Calculated properties

Na2YBiTe4 in P2/m, No. 10
functional: PET-MAD-S 1.6 (machine-learned potential)
incompressibility: 30 GPa

BeMgSn2P4 in I-42m, No. 121
functional: r²SCAN
average volume per atom: 22.2 Å³ per atom

Ba3PtO4 in I4/mmm
functional: HISS
remark: doubtful
hole effective mass (harmonic mean over directions): 2.682 m_e

RuCoAl in Cmcm, No. 63, biaxially strained by -1.6% in the (001) plane
functional: r²SCAN
remark: without LO-TO splitting
top zone-centre optical mode: 415 1/cm